Calculated properties

HSE06 with spin–orbit coupling predicts that the AlP0.6875As0.3125/ZnS0.6875Se0.0625Te0.25 heterojunction, (110) orientation, at the in-plane lattice constant of Ge has a hole barrier from the first layer into the second layer of 0.128 eV, a calculated band gap of the first layer of 1.987 eV and a calculated band gap of the second layer of 2.134 eV.
r2SCAN meta-GGA predicts that the crystalline ScZr–amorphous ZrO2 interface, interfacial oxygen 2 nm⁻² (remark: a learned potential made the glass) has a work function of the metal surface exposed by separating the interface of 3.635 eV and an ideal work of separation with unrelaxed surfaces of 4.547 J m⁻².
r²SCAN+rVV10 gives In(101) [I4/mmm] on top of GeSe(100) [Pnma] a shortest nearest-neighbour distance across the interface of 3.07 Å and a potential step due to the interface dipole of -0.20 eV.
a dielectric-dependent hybrid with spin–orbit coupling predicts that the PbTi0.5Hf0.5O3/AgSbO3 heterojunction, (001) orientation, at the in-plane lattice constant of SrTiO3 (remark: this method failed a lab check: barrier for electrons) has an electron barrier from the first layer into the second layer of -2.535 eV.
r2SCAN meta-GGA predicts that O as an interstitial at the interface of Si0.5Ge0.5 on Si(110) (1.19×10¹⁴ per cm²) (remark: the alloy is an ordered stand-in) has an energy of an interstitial in bulk Si relative to the main interface site of 0.19 eV, an energy difference, interfacial interstitial minus principal interface site of 0.00 eV and a ΔE (interstitial in Si0.5Ge0.5 interior minus main interface site) of -0.02 eV.
r2SCAN meta-GGA predicts that a ZrGa contact on 4H-SiC(000-1) has an interface energy per unit area of 1.81 J m⁻².
r²SCAN+rVV10 with HSE06 band edges predicts that the Pd4Se(001) [P-42_1c]/BaSe(100) [Fm-3m] contact (remark: this method failed a lab check: a barrier's change between two metals on one substrate) has an electron barrier height of 1.09 eV and a hole barrier height of 1.58 eV.
r²SCAN+rVV10 with HSE06 band edges predicts that the W0.75Mo0.25Se2/MoS2 vdW heterojunction has an electron barrier from the bottom layer into the top layer of 0.543 eV.
r²SCAN+rVV10 with HSE06 band edges gives a film of Pb(111) on corundum-type Al2O3(0001) an electron barrier height of 5.01 eV.
HSE06 with spin–orbit coupling gives the Ge/Ge0.21875Si0.78125 heterojunction, (001) orientation, at the in-plane lattice constant of Si0.25Ge0.75 an electron barrier from the first layer into the second layer of -0.549 eV, a hole barrier from the first layer into the second layer of 0.550 eV, a calculated band gap of the first layer of 0.704 eV and a calculated band gap of the second layer of 0.705 eV.
r²SCAN+rVV10 with HSE06 band edges gives the Sr2Sn(001) [Pnma]/Ba3As2O8(01-12) [R-3m] interface a hole barrier from the film into the substrate of 5.33 eV and an electron barrier from the substrate into the film of -0.41 eV.
r2SCAN meta-GGA gives the largely disordered SrTi–amorphous ZrO2 interface, interfacial oxygen 2 nm⁻² (remark: a learned potential made the glass; this method failed its lab check) an EWF of 3.573 eV.
HSE06 hybrid DFT predicts that the Zn-on-Al or Zn-on-Ga substitutional defect at the interface of Al0.5Ga0.5As on (001) GaAs (sheet concentration of 1.56×10¹⁴ atoms/cm²) has an E(Ga site, bulk GaAs) − E(main interface site) of -0.03 eV, a relative energy E_rel at the gallium site in the 4th atomic plane of GaAs (main interface site as reference) of 0.00 eV, an E_rel (Ga site, GaAs atomic layer 2, main interface site = 0) of 0.03 eV and an E(Ga site, bulk Al0.5Ga0.5As) − E(main interface site) of 0.12 eV.
r²SCAN+rVV10 predicts that bilayer NbOsTe4 (remark: this method failed a lab check: work of separation) has a work of adhesion of 0.382 J m⁻².
r²SCAN with HSE06 band edges gives a MoRh3 contact on SiGe(001) (remark: this method failed its lab check) an electron barrier height of 0.78 eV and a hole barrier height of 0.26 eV.
r2SCAN meta-GGA gives a ZrRh3 contact on Si(110) an interface energy per unit area of -1.25 J m⁻².
r²SCAN+rVV10 predicts that a film of Pt3Sn(111) on diamond-type C(110) has an interface spacing of 1.89 Å.
r²SCAN+rVV10 gives NbAs(103) [I4_1md] on top of Mg3BN3(10-10) [P6_3/mmc] a shortest nearest-neighbour distance across the interface of 1.98 Å and a potential step due to the interface dipole of 1.61 eV.
r²SCAN+rVV10 gives SnSe on In2Se3-oct (remark: unreliable, as it has next to no gap) an E_bind of 19.47 meV/Å², an interlayer separation of 3.267 Å and an interface dipole barrier of -0.66 eV.
r²SCAN with HSE06 band edges gives Ni2Ge on β-Ga2O3(100) (remark: this method failed its lab check) an electron barrier height of 0.37 eV and a hole barrier height of 3.82 eV.
r²SCAN+rVV10 predicts that CuInTe2(110) [I-42d] on top of InGaSb2(100) [P-4m2] [zincblende (110)] has an interfacial work of separation of 1.03 J m⁻², a smallest atom-to-atom distance between the two slabs of 2.54 Å and an interface dipole barrier of 0.18 eV.
r²SCAN+rVV10 predicts that Cu2ZnGeS4(110) [I-42m] on top of InGaSb2(100) [P-4m2] [zincblende (110)] has an interfacial work of separation of 0.69 J m⁻², a shortest nearest-neighbour distance across the interface of 2.41 Å and a potential step due to the interface dipole of 0.83 eV.
r2SCAN meta-GGA predicts that the crystalline YZrN2–amorphous Al2O3 interface, interfacial oxygen 2 nm⁻² (remark: a learned potential made the glass) has a work function of the metal surface exposed by separating the interface of 4.267 eV and an ideal work of separation with unrelaxed surfaces of 3.619 J m⁻².
r²SCAN+rVV10 predicts that I4/mmm Ca4As2O(001) on P21/m ZrSe3(001) has an interfacial work of separation of 0.66 J m⁻², a shortest nearest-neighbour distance across the interface of 2.92 Å and a potential step due to the interface dipole of -1.33 eV.
r²SCAN+rVV10 with HSE06 band edges predicts that the BAs(110) [F-43m]/AlF3(01-12) [R-3c] interface has a hole barrier from the film into the substrate of 7.47 eV and an electron barrier from the substrate into the film of -1.52 eV.
r²SCAN+rVV10 predicts that a film of Cu(111) on CaO(110) has an interface spacing of 2.30 Å.
r²SCAN+rVV10 predicts that InAs(110) [F-43m] on top of Pb2OClF(001) [Cmme] has an interfacial work of separation of 0.51 J m⁻², a shortest nearest-neighbour distance across the interface of 2.22 Å and a potential step due to the interface dipole of 0.50 eV.
r²SCAN+rVV10 with HSE06 band edges predicts that Pm-3m LaSn3(111) on Fm-3m CeO2(111) (remark: this method failed a lab check: a barrier's change between two metals on one substrate) has an electron barrier height of 0.75 eV and a hole barrier height of 2.73 eV.
r²SCAN+rVV10 predicts that Al2O3(0001) [R-3c] on top of NiAl(111) [Pm-3m], which rearranged (remark: this method missed its lab check) has a film electronic permittivity (out-of-plane) of 3.09.
r2SCAN meta-GGA predicts that a Ni3Sb contact on AlN(10-10) has an interface energy per unit area of 1.92 J m⁻².
r2SCAN meta-GGA gives the largely disordered MgNb–amorphous HfO2 interface, interfacial oxygen 4.5 nm⁻² (remark: a learned potential made the glass) a work function of the metal surface exposed by separating the interface of 3.699 eV.
r²SCAN with HSE06 band edges predicts that the crystalline Nb–amorphous HfO2 interface, interfacial oxygen 7 nm⁻² (remark: a learned potential made the glass; doubtful) has a hole barrier height of 3.825 eV.